Computed values

[HISS] β-Ga2O3 (C2/m), Ca on Ga's site next to a vacancy of Ga, on the Ga site with 4 O neighbours at a mean 1.84 Å and the Ga site with 6 O neighbours at a mean 2.00 Å, net spin 0 μB at charge -2 and 1 μB at charge -3, in a metastable form at charge -2 (remark: one charge is never the lowest (negative U); may be a broken-symmetry spin state; the pair isn't bound at some charges; an unsure charge correction; the host also self-traps holes; such values missed their lab check): emission width at 0 K (hole capture at charge -3) = 0.58 eV
[GGA-PBEsol] periodic (001) heterostructure of alternating BaTiO₃ and BaZrO₃ perovskite layers, 3 and 1 cation planes in turn, stress-free, space group Pmc21, pseudocubic axes a ≤ b, single domain at 0 K and fixed strain (remark: the same calculation in r2SCAN+rVV10 missed its lab check; the cell is polar, so this may be a frozen ferroelectric's response): lowest principal static permittivity = 26.2, middle principal static permittivity = 36.2, highest principal static permittivity = 103